Computed values

Within r²SCAN, the (100) surface plane of BaNiGa3 in I4mm (8.8 Å thin film) is found to have a ⟨dNN⟩ of 2.611 Å, a distance between the top and bottom atomic planes of the slab of 7.074 Å and a minimum atomic pair distance r_min of 2.381 Å.